Simulation summary

PET-OMAD-S (machine-learned potential) gives tetragonal N2 Ti2 Zn1 (space group P4mm) an elastic tensor component C44 of 12.26 GPa and a ν (Hill average) of 0.369.